[r²SCAN] glassy Al₂O₃, substitutional Be on the Al site (Be_{Al}), average over sites, Fermi level at the valence band maximum, relative to hcp Be and fcc Al metals (remark: the same calculation in HSE06 failed its lab check; a learned potential made the glass): E_f (q = 0) = 3.23 eV, E_f (q = -1) = 3.50 eV
[r2SCAN+rVV10] glassy aluminum sodium oxide (Na/(Al+Na) = 0.29) (remark: a learned potential made the glass): high-frequency relative permittivity (ε_∞) = 2.55, static relative permittivity = 7.48
[r2SCAN+rVV10] glassy hafnium titanium lanthanum oxide (Hf₀.₇₆Ti₀.₁₃La₀.₁₁O₁.₉₄₅) (remark: a learned potential made the glass): mass density = 8.474 g/cc, Young's modulus = 139.401 GPa, avg. CN of cations = 6.478, average bond length = 2.145 Å, energy of formation = -3.694 eV/atom
[r2SCAN+rVV10] glassy zinc gallium germanium oxide (Ga/(Zn+Ga+Ge) = 0.2, Ge/(Zn+Ga+Ge) = 0.15) (remark: a learned potential made the glass): specific heat capacity in the harmonic approximation at 100 K = 0.230 J g⁻¹ K⁻¹, specific heat capacity in the harmonic approximation at 150 K = 0.327 J g⁻¹ K⁻¹, specific heat capacity in the harmonic approximation at 200 K = 0.400 J g⁻¹ K⁻¹, specific heat capacity in the harmonic approximation at 250 K = 0.455 J g⁻¹ K⁻¹, specific heat capacity in the harmonic approximation at 300 K = 0.496 J g⁻¹ K⁻¹, specific heat capacity in the harmonic approximation at 400 K = 0.548 J g⁻¹ K⁻¹
[r2SCAN+rVV10] glassy IGZO (Ga:In:Zn = 68:25:7) (remark: a learned potential made the glass): high-frequency relative permittivity (ε_∞) = 3.79, static relative permittivity = 12.8
[r2SCAN+rVV10] glassy titanium lanthanum oxide (La/(Ti+La) = 0.39) (remark: a learned potential made the glass): specific heat capacity in the harmonic approximation at 500 K = 0.559 J g⁻¹ K⁻¹, specific heat capacity in the harmonic approximation at 600 K = 0.577 J g⁻¹ K⁻¹
[r²SCAN] amorphous Mo58Ti16Al14Nb12 (remark: a learned potential made the glass; some cells are partly ordered): specific heat capacity in the harmonic approximation at 100 K = 0.185 J g⁻¹ K⁻¹, specific heat capacity in the harmonic approximation at 150 K = 0.242 J g⁻¹ K⁻¹, specific heat capacity in the harmonic approximation at 200 K = 0.270 J g⁻¹ K⁻¹, specific heat capacity in the harmonic approximation at 250 K = 0.286 J g⁻¹ K⁻¹, specific heat capacity in the harmonic approximation at 300 K = 0.295 J g⁻¹ K⁻¹, specific heat capacity in the harmonic approximation at 400 K = 0.305 J g⁻¹ K⁻¹
[r2SCAN+rVV10] amorphous Al75P25 oxide (remark: a learned potential made the glass): high-frequency relative permittivity (ε_∞) = 2.59, static relative permittivity = 6.80
[r2SCAN+rVV10] glassy S-As (18 at.% As, balance S) (remark: a learned potential made the glass; this method failed its lab check; its conductivities tend to be low): thermal conductivity at 300 K from Allen-Feldman theory = 0.155 W/(m K), D_th at 300 K = 0.115 mm²/s
[HSE06] glassy SrTiO₃, Li at an interstitial site (Liᵢ), site-averaged (remark: this method failed its lab check; a learned potential made the glass; the carrier often lies away from the defect): (+1/0) CTL above the VBM = 3.96 eV, (+1/0) CTL below the CBM = 0.85 eV
[r2SCAN+rVV10] glassy SiBON (32.2 at.% Si, 10.2 at.% B, 13.8 at.% O and 43.8 at.% N) (remark: a learned potential made the glass): high-frequency relative permittivity (ε_∞) = 3.65, static relative permittivity = 7.30
[r2SCAN+rVV10] glassy Se-Ge-Sb (36 at.% Ge and 26 at.% Sb, balance Se) (remark: a learned potential made the glass; its conductivities tend to be high): Cahill-Pohl minimum thermal conductivity at 300 K = 0.34 W/(m K), Cahill–Pohl κ_min(T → ∞) = 0.35 W/(m K), longitudinal sound speed c_L = 2.76 km s⁻¹, transverse sound velocity = 1.51 km s⁻¹
[r2SCAN with HSE06's shift] glassy silicon tantalum hafnium oxide (Ta/(Si+Ta+Hf) = 0.33, Hf/(Si+Ta+Hf) = 0.3) (remark: a learned potential made the glass): calculated band gap energy by the Tauc method = 5.140 eV, optical constant n at 633 nm = 1.851
[r2SCAN+rVV10] glassy silicon aluminum germanium yttrium oxide (Al/(Si+Al+Ge+Y) = 0.17, Ge/(Si+Al+Ge+Y) = 0.13, Y/(Si+Al+Ge+Y) = 0.12) (remark: a learned potential made the glass): mass density = 2.945 g/cc, Young's modulus = 71.035 GPa, avg. CN of cations = 4.327, average bond length = 1.796 Å, energy of formation = -2.919 eV/atom
[r2SCAN+rVV10] glassy silicon lanthanum titanium boron oxide (La/(Si+La+Ti+B) = 0.16, Ti/(Si+La+Ti+B) = 0.15, B/(Si+La+Ti+B) = 0.11) (remark: a learned potential made the glass): mean Z*_B = 2.27 e, mean Z*_La = 3.95 e, mean Z*_O = -1.85 e, mean Z*_Si = 3.39 e, mean Z*_Ti = 3.96 e
[HSE06] glassy Ga₂O₃, substitutional Ta on the Ga site (Ta_{Ga}), site-averaged (remark: this method missed its lab check; a learned potential made the glass; only 1 of 6 sites gave a value): vertical CTL (-1 → 0) vs. VBM = 3.75 eV, unrelaxed charge transition level, energy below E_CBM, -1 → 0 in the -1 geometry = -0.03 eV